First-principles data

At the rev-vdW-DF2 level, Rh(100) bearing an EtCp adlayer (1.82 nm² cell) (remark: not checked against measurements; a forced packing, past saturation; lies above a mixture of thinner and denser layers in rev-vdW-DF2) shows a mean formation energy per adsorbate (3.3 per nm², against CH4(g) and H2(g)) of 5.06 eV.
At the rev-vdW-DF2 level, a CHC overlayer on the Al/Cu-terminated θ-CuAl2(101) surface (1.41 nm² cell) (remark: not checked against measurements) shows a mean formation energy per adsorbate (0.7 per nm², against CH4(g) and H2(g)) of 3.43 eV, a mean formation energy per adsorbate (2.8 per nm², against CH4(g) and H2(g)) of 3.25 eV and a mean formation energy per adsorbate (4.3 per nm², against CH4(g) and H2(g)) of 3.23 eV.
According to RPBE//rev-vdW-DF2, an adlayer of NiCp on Al-terminated Ni2Al3(10-11) (1.93 nm² cell) (remark: not checked against measurements) has a mean formation energy per adsorbate (3.6 per nm², against Ni(s), CH4(g) and H2(g)) of 5.54 eV and a mean formation energy per adsorbate (4.7 per nm², against Ni(s), CH4(g) and H2(g)) of 6.32 eV.
According to optB88-vdW//rev-vdW-DF2, acac adlayer on mixed Al/Ru-terminated RuAl(110) (1.01 nm² cell, acac: acetylacetonate) (remark: not checked against measurements; the surface itself rearranges) has a mean formation energy per adsorbate (4.9 per nm², against CH4(g), H2O(g) and H2(g)) of 4.56 eV.